DFT results

Crystal, Symmetry, Case, Functional, Remark, Thermoelectric power (TEP) at 900 K with doping of 1e+18 per cubic centimetre [μV/K], Thermoelectric power (TEP) at 900 K with doping of 1e+19 per cubic centimetre [μV/K], Thermoelectric power (TEP) at 900 K with doping of 1e+20 per cubic centimetre [μV/K], Thermoelectric power (TEP) at 900 K with doping of 1e+21 per cubic centimetre [μV/K]
scandium(III) molybdate, Pbcn, electrons, HSE06, -, -734, -536, -338, -148
chalcopyrite BeSiAs2, I-42d, holes, r2SCAN + spin-orbit coupling, -, 634, 441, 253, 106
GST-124, R3m, holes, HSE06 + spin-orbit coupling, -, 18, 30, 96, 59
Cu2InGaO4 (copper indium gallium oxide), P-3m1, holes, HSE06 + spin-orbit coupling, -, 873, 674, 476, 276
cesium tetradecahydrononaborate, P-1, holes, r2SCAN + spin-orbit coupling, "The holes are so heavy that they may hop rather than move in bands, which the calculation assumes", 779, 581, 382, 175
Cu4SnP10 (copper tin phosphide), R3m, electrons, r2SCAN + spin-orbit coupling, "The undoped crystal's own electrons and holes change the coefficient by 10 μV/K or more up to 10¹⁹ per cm³ at 900 K, and the second set's often at heavier doping and lower temperature too. Those values hang on the gap, and on giving electrons and holes the same relaxation time. r2SCAN usually makes a gap too narrow. HSE06 gives these bands a gap of 1.04 eV", -308, -377, -224, -91
pseudo-orthorhombic CAS2, -, holes, r2SCAN + spin-orbit coupling, "The holes are so heavy that they may hop rather than move in bands, which the calculation assumes", 806, 608, 410, 214
NbSiAs, P4/nmm, electrons, r2SCAN + spin-orbit coupling, "The undoped crystal's own electrons and holes change the coefficient by 10 μV/K or more up to 10²¹ per cm³ at 300 K, up to 10²¹ at 600 K and up to 10²¹ at 900 K, and the second set's often at heavier doping and lower temperature too. Those values, of which some even have their sign reversed, hang on the overlap, and on giving electrons and holes the same relaxation time. r2SCAN can close a real gap. HSE06 gives these bands no gap", -10, -10, -13, -31
strontium chromate(VI), P21/c, holes, r2SCAN + spin-orbit coupling, "The holes are so heavy that they may hop rather than move in bands, which the calculation assumes", 843, 645, 446, 249
ThTa2O7 (thorium tantalum oxide), C2/m, electrons, r2SCAN + spin-orbit coupling, -, -670, -472, -274, -91
AlGeSe, R-3m, electrons, r2SCAN + spin-orbit coupling, "The undoped crystal's own electrons and holes change the coefficient by 10 μV/K or more up to 10¹⁸ per cm³ at 900 K, and the second set's often at heavier doping and lower temperature too. Those values hang on the gap, and on giving electrons and holes the same relaxation time. r2SCAN usually makes a gap too narrow. HSE06 gives these bands a gap of 1.27 eV", -623, -494, -300, -128
Y2SnF8 (yttrium tin fluoride), C2/m, electrons, r2SCAN + spin-orbit coupling, -, -705, -507, -313, -145